r²SCAN on HSE06 geometries predicts that the Mg_Hf-Mg_Hf associate in ferroelectric orthorhombic hafnium oxide (charge -1, spin 1/2, about C1 symmetry, nucleus: Hf with 7 O at 2.06 to 2.28 Å, 4.14 Å from the atom with the most spin) (remark: this charge is never the stable one; the electron may be partly the host's own) has a N↑ − N↓ in the atom's Voronoi cell of 0.000 electrons.